With r2SCAN+rVV10 shifted to the HSE06 gap, we obtain for C15H13BrN2 (P-1) a n (λ = 589 nm, E at 35° to a) of 1.61, a refractive index n at 49° from [010] (λ = 589 nm) of 1.90 and an index of refraction at 589 nm for light polarized 28° from the c-axis of 2.25.
With r2SCAN shifted to the HSE06 gap, we obtain for Mg3AsN (R-3c) an index of refraction at 589 nm for light polarized perpendicular to the c-axis of 3.24 and an index of refraction along c at a wavelength of 589 nm of 3.25.
Calculations on RbPuBr5 (C2/c) with r2SCAN+rVV10 shifted to the HSE06 gap yield an index of refraction at 589 nm for light polarized 23° from the c-axis of 1.99, a refractive index along the b axis at 589 nm of 2.35 and a n (λ = 589 nm, E at 46° to a) of 2.59.
Calculations on C7H7NO6Zn (C2/c) with r2SCAN+rVV10 shifted to the HSE06 gap yield a refractive index along c* at a wavelength of 589 nm of 1.52, a refractive index along the a axis at 589 nm of 1.86 and a refractive index along the b axis at 589 nm of 1.86.
Calculations on Li4HgAs2 (R-3m) with r2SCAN shifted to the HSE06 gap yield an index of refraction at 589 nm for light polarized perpendicular to the c-axis of 2.44 and an index of refraction along c at a wavelength of 589 nm of 4.07.
With r2SCAN+rVV10 shifted to the HSE06 gap, we obtain for RbInS2 (C2/c) a refractive index along c* at a wavelength of 589 nm of 2.14, a refractive index along the b axis at 589 nm of 2.15 and a refractive index along the a axis at 589 nm of 2.15.
With r2SCAN shifted to the HSE06 gap, we obtain for BaAcNpO6 (P-31c) an index of refraction at 589 nm for light polarized perpendicular to the c-axis of 2.09 and an index of refraction along c at a wavelength of 589 nm of 1.93.
Calculations on Cs2MgZnP2 (Ibam) with r2SCAN+rVV10 shifted to the HSE06 gap yield a refractive index along the a axis at 589 nm of 3.00, a refractive index along the b axis at 589 nm of 2.81 and an index of refraction along c at a wavelength of 589 nm of 3.03.
With r2SCAN+rVV10 shifted to the HSE06 gap, we obtain for C4H2F2N2O3 (P2_12_12_1) a refractive index along the a axis at 589 nm of 1.63, a refractive index along the b axis at 589 nm of 1.76 and an index of refraction along c at a wavelength of 589 nm of 1.58.
Calculations on LiCoFeO4 (Imma) with r2SCAN+U shifted to the HSE06 gap yield a refractive index along the a axis at 589 nm of 2.44, a refractive index along the b axis at 589 nm of 2.61 and an index of refraction along c at a wavelength of 589 nm of 2.55.
With r2SCAN+U shifted to the HSE06 gap, we obtain for La2NiO3F2 (Cccm) a refractive index along the a axis at 589 nm of 1.98, a refractive index along the b axis at 589 nm of 1.96 and an index of refraction along c at a wavelength of 589 nm of 1.99.
With r2SCAN+rVV10 shifted to the HSE06 gap, we obtain for LiTlRuCl6 (P312) an index of refraction at 589 nm for light polarized perpendicular to the c-axis of 2.03 and an index of refraction along c at a wavelength of 589 nm of 3.47.
Calculations on GdH3 (P-3c1) with r2SCAN shifted to the HSE06 gap yield an index of refraction at 589 nm for light polarized perpendicular to the c-axis of 2.97 and an index of refraction along c at a wavelength of 589 nm of 3.07.
With r2SCAN shifted to the HSE06 gap, we obtain for SrBiSbO6 (P-31c) an index of refraction at 589 nm for light polarized perpendicular to the c-axis of 1.99 and an index of refraction along c at a wavelength of 589 nm of 1.89.
Calculations on C3H6N8O3 (P21/c) with r2SCAN+rVV10 shifted to the HSE06 gap yield an index of refraction at 589 nm for light polarized 7° from the c-axis of 1.51, a RI at 589 nm (almost normal to the bc plane) of 1.96 and a refractive index along the b axis at 589 nm of 2.04.
Calculations on FrCmS2 (R-3m) with r2SCAN+rVV10 shifted to the HSE06 gap yield an index of refraction at 589 nm for light polarized perpendicular to the c-axis of 2.42 and an index of refraction along c at a wavelength of 589 nm of 2.32.
With r2SCAN shifted to the HSE06 gap, we obtain for LiZnRhF6 (P4_2nm) an index of refraction at 589 nm for light polarized perpendicular to the c-axis of 1.63 and an index of refraction along c at a wavelength of 589 nm of 1.68.
With r2SCAN+rVV10 shifted to the HSE06 gap, we obtain for Cs3KAu2H6 (P-3m1) an index of refraction at 589 nm for light polarized perpendicular to the c-axis of 2.04 and an index of refraction along c at a wavelength of 589 nm of 1.92.
Calculations on FrFeS2 (C2/c) with r2SCAN+rVV10 shifted to the HSE06 gap yield a refractive index along the b axis at 589 nm of 2.21, a n(589 nm) for E ⊥ bc of 2.24 and an index of refraction along c at a wavelength of 589 nm of 2.59.
With r2SCAN+U shifted to the HSE06 gap, we obtain for Ni2ScAsO6 (R3) an index of refraction at 589 nm for light polarized perpendicular to the c-axis of 2.07 and an index of refraction along c at a wavelength of 589 nm of 2.05.
With r2SCAN+rVV10 shifted to the HSE06 gap, we obtain for CsYMnTe3 (Cmcm) a refractive index along the a axis at 589 nm of 2.90, a refractive index along the b axis at 589 nm of 2.55 and an index of refraction along c at a wavelength of 589 nm of 2.96.
Calculations on BaInOsO6 (P312) with r2SCAN shifted to the HSE06 gap yield an index of refraction at 589 nm for light polarized perpendicular to the c-axis of 2.03 and an index of refraction along c at a wavelength of 589 nm of 2.43.
With r2SCAN shifted to the HSE06 gap+SOC, we obtain for YbHCl (P4/nmm) an index of refraction at 589 nm for light polarized perpendicular to the c-axis of 2.69 and an index of refraction along c at a wavelength of 589 nm of 2.35.
With r2SCAN+rVV10 shifted to the HSE06 gap, we obtain for LiPbVO4 (P21/m) a n (λ = 589 nm, E at 22° to a) of 2.16, a refractive index along the b axis at 589 nm of 2.17 and an index of refraction at 589 nm for light polarized 38° from the c-axis of 2.24.